DFT results

| formula | space group | method | longitudinal speed of sound in a polycrystal [km/s] | transverse speed of sound in a polycrystal [km/s] | elastic Debye temperature [K] |
|---|---|---|---|---|---|
| tetragonal Mg₃CdSc₆Ag₂ | I4mm, tetragonal | PBEsol | 4.967 | 2.745 | 329.4 |